formula	symmetry	system	theory	remark	result
LaNbVSi2C	P4/mmm	1 + 1 superlattice	r2SCAN meta-GGA	-	atomic volume 16.7 Å³ per atom
CsAlBiH	P3m1	-	HSE06 hybrid DFT	-	calculated energy band gap 1.13 eV
MoPt3	Pm-3m, #221	-	HSE06 hybrid DFT	-	density of states N(E) averaged over approximately E_F ± 0.4 eV 0.524 states/eV per atom; spin polarization ratio near the Fermi energy 62.24 %; maximum local spin moment 1.843 Bohr magnetons
NaLiTi2S4	P2/m	1 + 1 superlattice	SevenNet-l3i5 (machine-learned potential)	-	bulk modulus 61 GPa
Pb3SeSI2	P2/m	2 + 2 superlattice	PET-MAD-S 1.6 (machine-learned potential)	-	shear modulus (VRH average) 8.72 GPa; Hill-averaged Young's modulus 22.40 GPa; Poisson's ratio ν_H in the Hill approximation 0.284; longitudinal acoustic velocity (polycrystalline average) 2.135 km/s; transverse sound velocity v_t of the polycrystalline aggregate 1.172 km/s; Debye characteristic temperature from elastic data 116.9 K
TiCo2CuAl2	Amm2, #38	-	DFT (PBEsol)	-	calculated energy band gap 0.00 eV
MnFePtNi3	Pmmm	1 + 1 superlattice	r2SCAN meta-GGA	-	density of states N(E) averaged over approximately E_F ± 0.4 eV 0.800 states/eV per atom; spin polarization ratio near the Fermi energy -51.80 %; maximum local spin moment 3.627 Bohr magnetons
MnPtNi2	I-4m2, #119	-	SevenNet-0 (machine-learned potential)	not the ground state	shear modulus (VRH average) 34.43 GPa; Hill-averaged Young's modulus 94.81 GPa; C11 156.8 GPa; C12 103.5 GPa; C13 117.6 GPa; C33 170.5 GPa